Calculated properties

Within DFT-r2SCAN, ZrNiAl (Pnma) is found to have a quadrupole coupling size (Ni) of 13.7 MHz, a highest NQR line (Ni) of 7.46 MHz, a field gradient Vzz (Al) of -1.10 ×10²¹ V/m², a field gradient's asymmetry (Al) of 0.89, a quadrupole coupling size (Al) of 3.91 MHz and a highest NQR line (Al) of 1.05 MHz. CaPt₃Ga₂ (P6/mmm) was studied in DFT-r2SCAN, where its quadrupole coupling size (Ga) equals 31.6 MHz and its highest NQR line (Ga) equals 15.8 MHz. Within DFT-r2SCAN, ZnScInO4 (Imma) is found to have a quadrupole coupling size (Sc) of 3.86 MHz, a highest NQR line (Sc) of 0.819 MHz, a field gradient Vzz (In) of 2.27 ×10²¹ V/m², a field gradient's asymmetry (In) of 0.80, a quadrupole coupling size (In) of 42.4 MHz and a highest NQR line (In) of 6.68 MHz. C₆H₁₆Cl₄CoN₂ (C2/c) was studied in r2SCAN+rVV10, where its quadrupole coupling size (Co) equals 19.6 MHz and its highest NQR line (Co) equals 4.16 MHz. Sc₃I₇Br (P3m1) was studied in r2SCAN+rVV10, where its quadrupole coupling size (Br) equals 23.8 MHz and its highest NQR line (Br) equals 11.9 MHz. Within DFT-r2SCAN, Fe₆CoAl (P4/mmm) is found to have a quadrupole coupling size (Al) of 0.177 MHz and a highest NQR line (Al) of 0.053 MHz. Ti₂Mn₃Fe (R-3m) was studied in DFT-r2SCAN, where its quadrupole coupling size (Mn) equals 25.7 MHz, its highest NQR line (Mn) equals 7.67 MHz, its field gradient Vzz (Fe) equals -4.27 ×10²¹ V/m² and its field gradient's asymmetry (Fe) equals 0.00. Sr₂MgP₂ (Ibam) was studied in r2SCAN+rVV10, where its quadrupole coupling size (Mg) equals 2.82 MHz, its highest NQR line (Mg) equals 0.835 MHz, its field gradient Vzz (P) equals 1.37 ×10²¹ V/m² and its field gradient's asymmetry (P) equals 0.93. Ca₂Zn₂In (Cmmm) was studied in DFT-r2SCAN, where its quadrupole coupling size (Zn) equals 18.9 MHz, its highest NQR line (Zn) equals 5.49 MHz, its field gradient Vzz (In) equals 9.58 ×10²¹ V/m², its field gradient's asymmetry (In) equals 0.91, its quadrupole coupling size (In) equals 179 MHz and its highest NQR line (In) equals 27.7 MHz. KNa₂Mg₂H₇ (I4/mmm) was studied in r2SCAN+rVV10, where its quadrupole coupling size (Na) equals 1.95 MHz, its highest NQR line (Na) equals 0.976 MHz, its field gradient Vzz (Mg) equals 0.021 ×10²¹ V/m², its field gradient's asymmetry (Mg) equals 0.00, its quadrupole coupling size (Mg) equals 0.100 MHz and its highest NQR line (Mg) equals 0.030 MHz. Ni₄S (P-42₁c) was studied in DFT-r2SCAN, where its quadrupole coupling size (S) equals 1.69 MHz and its highest NQR line (S) equals 0.844 MHz. Within DFT-r2SCAN, ThCu₂P₂ (P-3m1) is found to have a quadrupole coupling size (Cu) of 8.26 MHz, a highest NQR line (Cu) of 4.13 MHz, a field gradient Vzz (P) of 0.061 ×10²¹ V/m² and a field gradient's asymmetry (P) of 0.00. BaCuTiSe₃ (Cmcm) was studied in DFT-r2SCAN, where its quadrupole coupling size (Cu) equals 0.913 MHz, its highest NQR line (Cu) equals 0.491 MHz, its field gradient Vzz (Ti) equals 5.76 ×10²¹ V/m², its field gradient's asymmetry (Ti) equals 0.73, its quadrupole coupling size (Ti) equals 34.4 MHz and its highest NQR line (Ti) equals 6.96 MHz. C₈H₈FNO (Cc) was studied in r2SCAN+rVV10, where its quadrupole coupling size (N) equals 3.02 MHz, its highest NQR line (N) equals 2.67 MHz, its field gradient Vzz (F) equals 27.2 ×10²¹ V/m² and its field gradient's asymmetry (F) equals 0.15. TaNi₂Pd (I4/mmm) was studied in DFT-r2SCAN, where its quadrupole coupling size (Ni) equals 7.04 MHz, its highest NQR line (Ni) equals 3.52 MHz, its field gradient Vzz (Pd) equals -10.1 ×10²¹ V/m², its field gradient's asymmetry (Pd) equals 0.00, its quadrupole coupling size (Pd) equals 161 MHz and its highest NQR line (Pd) equals 48.3 MHz. KNaS₂ (P-62m) was studied in r2SCAN+rVV10, where its quadrupole coupling size (Na) equals 0.370 MHz and its highest NQR line (Na) equals 0.205 MHz. Cs₅As₂Cl₂ (Cmce) was studied in r2SCAN+rVV10, where its quadrupole coupling size (Cl) equals 1.08 MHz and its highest NQR line (Cl) equals 0.543 MHz. NiMoO₄ (P2₁/c) was studied in r2SCAN+U, where its quadrupole coupling size (Mo) equals 3.41 MHz and its highest NQR line (Mo) equals 0.987 MHz. Within r2SCAN+rVV10, Cs₃Rb₂KI₆ (C2/m) is found to have a quadrupole coupling size (K) of 0.413 MHz and a highest NQR line (K) of 0.207 MHz. Within DFT-r2SCAN, BaZnSnF₆ (P3) is found to have a quadrupole coupling size (Zn) of 14.6 MHz, a highest NQR line (Zn) of 4.38 MHz, a field gradient Vzz (Sn) of -15.8 ×10²¹ V/m² and a field gradient's asymmetry (Sn) of 0.00. Within DFT-r2SCAN, CaZrIr2 (P4/mmm) is found to have a quadrupole coupling size (Zr) of 3.92 MHz and a highest NQR line (Zr) of 1.18 MHz. Ni₇GaBi₂As₂ (I4/mmm) was studied in DFT-r2SCAN, where its quadrupole coupling size (Bi) equals 187 MHz, its highest NQR line (Bi) equals 31.1 MHz, its field gradient Vzz (As) equals -8.06 ×10²¹ V/m², its field gradient's asymmetry (As) equals 0.00, its quadrupole coupling size (As) equals 60.6 MHz and its highest NQR line (As) equals 30.3 MHz. Within r2SCAN+U+rVV10, RbPbCrCl₆ (P312) is found to have a quadrupole coupling size (Cl) of 20.6 MHz and a highest NQR line (Cl) of 11.2 MHz. NaTlInCl₆ (P-31c) was studied in r2SCAN+rVV10, where its quadrupole coupling size (Cl) equals 22.3 MHz and its highest NQR line (Cl) equals 11.8 MHz. Within DFT-r2SCAN, MgZrIr (Pnma) is found to have a quadrupole coupling size (Zr) of 9.53 MHz and a highest NQR line (Zr) of 2.82 MHz. Na₂Cr₂TiTe₆ (C2/m) was studied in r2SCAN+rVV10, where its quadrupole coupling size (Cr) equals 1.55 MHz, its highest NQR line (Cr) equals 0.854 MHz, its field gradient Vzz (Ti) equals 0.58 ×10²¹ V/m², its field gradient's asymmetry (Ti) equals 0.94, its quadrupole coupling size (Ti) equals 3.44 MHz and its highest NQR line (Ti) equals 0.667 MHz. Within DFT-r2SCAN, Cs₄Na₃CeF₁₂ (Im-3m) is found to have a quadrupole coupling size (Na) of 3.76 MHz and a highest NQR line (Na) of 1.89 MHz. NaB(OH)₄ (P2₁2₁2₁) was studied in DFT-r2SCAN, where its quadrupole coupling size (B) equals 0.179 MHz and its highest NQR line (B) equals 0.102 MHz. Within DFT-r2SCAN, SrPdSn₄ (Cmcm) is found to have a quadrupole coupling size (Pd) of 22.7 MHz and a highest NQR line (Pd) of 6.79 MHz. Ca₂Ni₄ZnSn₃ (P-4m2) was studied in DFT-r2SCAN, where its quadrupole coupling size (Zn) equals 9.28 MHz and its highest NQR line (Zn) equals 2.78 MHz. YPdCuGa₂ (I-4m2) was studied in DFT-r2SCAN, where its quadrupole coupling size (Cu) equals 1.82 MHz, its highest NQR line (Cu) equals 0.909 MHz, its field gradient Vzz (Ga) equals -2.41 ×10²¹ V/m², its field gradient's asymmetry (Ga) equals 0.93, its quadrupole coupling size (Ga) equals 9.97 MHz and its highest NQR line (Ga) equals 5.65 MHz. Within DFT-r2SCAN, LiBaLaTeO₆ (F-43m) is found to have a quadrupole coupling size (O) of 5.28 MHz and a highest NQR line (O) of 1.49 MHz.